Calculated properties

Ru (P6₃/mmc), Cu_Ru-B_i pair, 96-site supercell, pair separation 3.31 Å, 3 common host neighbors, B coordinated by 6 Ru
functional: PBEsol on rescaled r2SCAN geometries
remark: not checked against measurements
binding energy (positive for attraction): 0.114 eV

Cu (Fm3̄m), Co-Ti complex formed by replacing two Cu atoms with one Co and one Ti, cell with 108 lattice sites, actual separation 3.60 Å, nominal site separation 3.57 Å, 4 mutual host neighbours
functional: RPBE on rescaled r2SCAN geometries
remark: the same calculation in r2SCAN missed its lab check on indium's pairs in Cu and Ag
binding energy (positive for attraction): 0.045 eV

Mo (Im3̄m), B-C interstitial pair, 3.67 Å pair in a 108-site cell, first shells of 6 Mo for B and 6 Mo for C, 1 host atom common to both
functional: RPBE on rescaled r2SCAN geometries
remark: not checked against measurements; the interaction reaches far, so further shells and periodic images may matter
binding energy (positive for attraction): 0.316 eV

Co (Fm3̄m), interstitial N-N pair, supercell size: 108 sites
functional: PBEsol on rescaled r2SCAN geometries
remark: not checked against measurements
binding energy of the lowest-energy configuration found (positive = attractive): -0.048 eV